First-principles data

r²SCAN gives a phosphorus-on-aluminum substitution in wurtzite aluminum nitride (P63mc, no. 186) (defect charge of +2) (remark: such values missed their lab check) a N 1s binding energy shift from the defect-free crystal in the initial-state approximation, for one atom 1.7 Å from the defect centre (lower value of 2 site types at this distance) of 2.49 eV, a nitrogen 1s initial-state chemical shift in binding energy, referenced to the perfect lattice and averaged over the 3 atoms in the higher-valued of 2 distinct sets lying 1.7 Å from the centre of the defect of 2.56 eV and a N 1s initial-state CLS (binding-energy scale, perfect-crystal reference) of one atom at a distance of 3.1 Å from the defect centre of 0.86 eV. r²SCAN predicts that a pair made of an oxygen-on-nitrogen substitution and a missing silicon atom in beta-silicon nitride (charge state -3, at the N site with 3 Si neighbors at 1.73 Å) (remark: such values missed their lab check) has a N 1s initial-state CLS (binding-energy scale, perfect-crystal reference) of one atom at a distance of 3.5 Å from the defect centre of -1.20 eV. r²SCAN gives a pair made of a germanium-on-gallium substitution and a native nitrogen interstitial in wurtzite gallium nitride (P63mc, no. 186) (defect charge of 0) (remark: such values missed their lab check) a N 1s initial-state CLS (binding-energy scale, perfect-crystal reference) of one atom at a distance of 3.9 Å from the defect centre of -0.02 eV, an average change in nitrogen 1s binding energy from its perfect-crystal value for 2 atoms 4.0 Å from the defect center (initial-state approximation) of -0.40 eV and a N 1s initial-state CLS (binding-energy scale, perfect-crystal reference) of one atom at a distance of 4.4 Å from the defect centre of 0.13 eV.